DFT results

r²SCAN run on Na3PuV2Se6 in C2/m finished: field gradient Vzz (V) = -0.33 ×10²¹ V/m², field gradient's asymmetry (V) = 0.27, quadrupole coupling size (V) = 0.419 MHz, highest NQR line (V) = 0.089 MHz
r²SCAN run on Hf₅Si₃N in P6₃/mcm finished: field gradient Vzz (Si) = 3.72 ×10²¹ V/m², field gradient's asymmetry (Si) = 0.72, field gradient Vzz (N) = -1.52 ×10²¹ V/m², field gradient's asymmetry (N) = 0.00, quadrupole coupling size (N) = 0.753 MHz, highest NQR line (N) = 0.565 MHz
r2SCAN+U run on RbInUCl₆ in P3̄1c finished: field gradient Vzz (Rb) = 1.55 ×10²¹ V/m², field gradient's asymmetry (Rb) = 0.00, quadrupole coupling size (Rb) = 5.01 MHz, highest NQR line (Rb) = 2.50 MHz, field gradient Vzz (In) = 1.91 ×10²¹ V/m², field gradient's asymmetry (In) = 0.00
r²SCAN run on Y3Pt7Cu2 in R-3m finished: field gradient Vzz (Cu) = -4.32 ×10²¹ V/m², field gradient's asymmetry (Cu) = 0.00, quadrupole coupling size (Cu) = 23.0 MHz, highest NQR line (Cu) = 11.5 MHz
r²SCAN run on Na₂PtRh₂O₆ in C2/m finished: field gradient Vzz (Na) = -0.37 ×10²¹ V/m², field gradient's asymmetry (Na) = 0.41, quadrupole coupling size (Na) = 0.943 MHz, highest NQR line (Na) = 0.484 MHz, field gradient Vzz (Rh) = 1.60 ×10²¹ V/m², field gradient's asymmetry (Rh) = 0.90
r²SCAN run on Y₄HfPd₁₅ in P4/mmm finished: field gradient Vzz (Hf) = -2.05 ×10²¹ V/m², field gradient's asymmetry (Hf) = 0.00, quadrupole coupling size (Hf) = 167 MHz, highest NQR line (Hf) = 35.8 MHz
r2SCAN+U run on Rb₂GaNpBr₆ in P2₁/c finished: field gradient Vzz (Rb) = -1.42 ×10²¹ V/m², field gradient's asymmetry (Rb) = 0.29, quadrupole coupling size (Rb) = 4.57 MHz, highest NQR line (Rb) = 2.32 MHz, field gradient Vzz (Ga) = 0.61 ×10²¹ V/m², field gradient's asymmetry (Ga) = 0.85
r2SCAN+rVV10 run on AgBiO2 in P21/m finished: field gradient Vzz (Ag) = -21.8 ×10²¹ V/m², field gradient's asymmetry (Ag) = 0.02, field gradient Vzz (Bi) = -53.3 ×10²¹ V/m², field gradient's asymmetry (Bi) = 0.44, quadrupole coupling size (Bi) = 544 MHz, highest NQR line (Bi) = 89.2 MHz
r²SCAN run on La₂IrPt₃Si₄ in P4̄m2 finished: field gradient Vzz (La) = 4.67 ×10²¹ V/m², field gradient's asymmetry (La) = 0.30, quadrupole coupling size (La) = 23.3 MHz, highest NQR line (La) = 4.94 MHz
r²SCAN run on Zn4B6O12Se in I-43m finished: field gradient Vzz (Zn) = -1.59 ×10²¹ V/m², field gradient's asymmetry (Zn) = 0.00, quadrupole coupling size (Zn) = 4.70 MHz, highest NQR line (Zn) = 1.41 MHz, field gradient Vzz (B) = -0.139 ×10²¹ V/m², field gradient's asymmetry (B) = 0.00
r²SCAN run on BaCaZr₂O₆ in Cmmm finished: field gradient Vzz (Ba) = 15.3 ×10²¹ V/m², field gradient's asymmetry (Ba) = 0.06, quadrupole coupling size (Ba) = 87.5 MHz, highest NQR line (Ba) = 43.8 MHz, field gradient Vzz (Ca) = 3.24 ×10²¹ V/m², field gradient's asymmetry (Ca) = 0.65
r2SCAN+rVV10 run on BaSc2Sb2O in P4/mmm finished: field gradient Vzz (Ba) = 0.20 ×10²¹ V/m², field gradient's asymmetry (Ba) = 0.00, quadrupole coupling size (Ba) = 1.13 MHz, highest NQR line (Ba) = 0.565 MHz, field gradient Vzz (Sc) = -3.56 ×10²¹ V/m², field gradient's asymmetry (Sc) = 0.73
r²SCAN run on FeNb₂Se₄ in C2/m finished: field gradient Vzz (Fe) = 13.7 ×10²¹ V/m², field gradient's asymmetry (Fe) = 0.25, field gradient Vzz (Nb) = -2.53 ×10²¹ V/m², field gradient's asymmetry (Nb) = 0.83, quadrupole coupling size (Nb) = 19.6 MHz, highest NQR line (Nb) = 3.08 MHz
r2SCAN+rVV10 run on C16H32In2N4 in P-1 finished: field gradient Vzz (In) = 21.4 ×10²¹ V/m², field gradient's asymmetry (In) = 0.12, quadrupole coupling size (In) = 399 MHz, highest NQR line (In) = 66.4 MHz
r2SCAN+rVV10 run on SrMg₃I₈ in R3̄m finished: field gradient Vzz (Sr) = 1.10 ×10²¹ V/m², field gradient's asymmetry (Sr) = 0.00, quadrupole coupling size (Sr) = 8.08 MHz, highest NQR line (Sr) = 1.35 MHz, field gradient Vzz (Mg) = -0.26 ×10²¹ V/m², field gradient's asymmetry (Mg) = 0.71
r²SCAN run on BiCuMg30O32 in P4/mmm finished: field gradient Vzz (Bi) = 4.85 ×10²¹ V/m², field gradient's asymmetry (Bi) = 0.00, quadrupole coupling size (Bi) = 49.4 MHz, highest NQR line (Bi) = 8.24 MHz, field gradient Vzz (Cu) = 0.24 ×10²¹ V/m², field gradient's asymmetry (Cu) = 0.00
r²SCAN run on ScAu₅ in C2/m finished: field gradient Vzz (Sc) = -1.20 ×10²¹ V/m², field gradient's asymmetry (Sc) = 0.95, quadrupole coupling size (Sc) = 6.41 MHz, highest NQR line (Sc) = 1.24 MHz
r²SCAN run on Pb(OH)At in Pnma finished: field gradient Vzz (H) = 4.27 ×10²¹ V/m², field gradient's asymmetry (H) = 0.00, quadrupole coupling size (H) = 0.295 MHz, highest NQR line (H) = 0.222 MHz, field gradient Vzz (At) = 17.1 ×10²¹ V/m², field gradient's asymmetry (At) = 0.18
r²SCAN run on WMoBeB in Amm2 finished: field gradient Vzz (Be) = 0.07 ×10²¹ V/m², field gradient's asymmetry (Be) = 0.10, quadrupole coupling size (Be) = 0.089 MHz, highest NQR line (Be) = 0.045 MHz, field gradient Vzz (B) = 0.09 ×10²¹ V/m², field gradient's asymmetry (B) = 0.54
r2SCAN+rVV10 run on LiTlPo in P4/nmm finished: field gradient Vzz (Po) = 6.60 ×10²¹ V/m², field gradient's asymmetry (Po) = 0.00
r²SCAN run on Y2Mn4Al3C3 in C2/c finished: field gradient Vzz (Y) = -2.66 ×10²¹ V/m², field gradient's asymmetry (Y) = 0.53
r²SCAN run on Cr₃GaC₂ in P6₃/mmc finished: field gradient Vzz (Ga) = -14.6 ×10²¹ V/m², field gradient's asymmetry (Ga) = 0.00, quadrupole coupling size (Ga) = 60.5 MHz, highest NQR line (Ga) = 30.3 MHz, field gradient Vzz (C) = 0.43 ×10²¹ V/m², field gradient's asymmetry (C) = 0.00
r2SCAN+rVV10 run on C₁₀H₉ClN₂O₆ in P1̄ finished: field gradient Vzz (Cl) = 38.6 ×10²¹ V/m², field gradient's asymmetry (Cl) = 0.21, quadrupole coupling size (Cl) = 76.3 MHz, highest NQR line (Cl) = 38.4 MHz
r²SCAN run on Sr₆AgZn in I4/mmm finished: field gradient Vzz (Ag) = 1.38 ×10²¹ V/m², field gradient's asymmetry (Ag) = 0.00, field gradient Vzz (Zn) = 0.35 ×10²¹ V/m², field gradient's asymmetry (Zn) = 0.00, quadrupole coupling size (Zn) = 1.03 MHz, highest NQR line (Zn) = 0.310 MHz
r²SCAN run on Sc₂IrPt₃Si₄ in P4̄m2 finished: field gradient Vzz (Sc) = 1.86 ×10²¹ V/m², field gradient's asymmetry (Sc) = 0.17, quadrupole coupling size (Sc) = 9.89 MHz, highest NQR line (Sc) = 2.11 MHz
r²SCAN run on MnRh₄Al₃ in Pmmm finished: field gradient Vzz (Mn) = 0.81 ×10²¹ V/m², field gradient's asymmetry (Mn) = 0.82, quadrupole coupling size (Mn) = 6.46 MHz, highest NQR line (Mn) = 1.76 MHz
r2SCAN+rVV10 run on BaLaCuSe₃ in Cmcm finished: field gradient Vzz (Ba) = -3.34 ×10²¹ V/m², field gradient's asymmetry (Ba) = 1, quadrupole coupling size (Ba) = 19.0 MHz, highest NQR line (Ba) = 11.0 MHz, field gradient Vzz (La) = 2.78 ×10²¹ V/m², field gradient's asymmetry (La) = 0.42
r²SCAN run on Ba₂CeAg₅S₆ in C2/m finished: field gradient Vzz (Ba) = 2.54 ×10²¹ V/m², field gradient's asymmetry (Ba) = 0.47, quadrupole coupling size (Ba) = 14.5 MHz, highest NQR line (Ba) = 7.51 MHz
r²SCAN run on Mg₃PdPt₂Ga₃ in P6̄2m finished: field gradient Vzz (Mg) = -0.88 ×10²¹ V/m², field gradient's asymmetry (Mg) = 0.41, quadrupole coupling size (Mg) = 4.24 MHz, highest NQR line (Mg) = 1.23 MHz, field gradient Vzz (Pd) = 6.99 ×10²¹ V/m², field gradient's asymmetry (Pd) = 0.00
r²SCAN run on KCd₂Zn₂As₂P in R3̄m finished: field gradient Vzz (Zn) = 12.2 ×10²¹ V/m², field gradient's asymmetry (Zn) = 0.00, quadrupole coupling size (Zn) = 36.1 MHz, highest NQR line (Zn) = 10.8 MHz, field gradient Vzz (As) = 2.00 ×10²¹ V/m², field gradient's asymmetry (As) = 0.00
r²SCAN run on TiMoB₂ in Pmc2₁ finished: field gradient Vzz (Ti) = 1.12 ×10²¹ V/m², field gradient's asymmetry (Ti) = 0.11, quadrupole coupling size (Ti) = 6.69 MHz, highest NQR line (Ti) = 1.43 MHz, field gradient Vzz (Mo) = 3.28 ×10²¹ V/m², field gradient's asymmetry (Mo) = 0.03
r²SCAN run on MgNiIn₄ in I4/mcm finished: field gradient Vzz (Mg) = -1.72 ×10²¹ V/m², field gradient's asymmetry (Mg) = 0.00, quadrupole coupling size (Mg) = 8.30 MHz, highest NQR line (Mg) = 2.49 MHz, field gradient Vzz (In) = -6.41 ×10²¹ V/m², field gradient's asymmetry (In) = 0.90